HSE06 gives IrCo2Al3 (Cmmm) an average DOS within approximately ±0.2 eV of the Fermi level of 0.206 states/eV per atom.
PET-MAD-S 1.6 (machine-learned potential) gives orthorhombic Ca3MgSr2Ba6 (Imm2, no. 44) (+1.5% uniaxial strain along [100]) an elastic strain energy of 0.526 meV per atom and a uniaxial stress (tension positive) of 0.220 GPa.
WC gives orthorhombic PdTeSe (Pmn21, no. 31) (remark: doubtful: it includes the strain energy of another functional's geometry) an E − E(P3m1) of 60.17 meV per atom.
RS-DDH predicts that rhombohedral TiSi3C4 (R3m, no. 160) (at 4 GPa) has a calculated bandgap energy of 1.8 eV.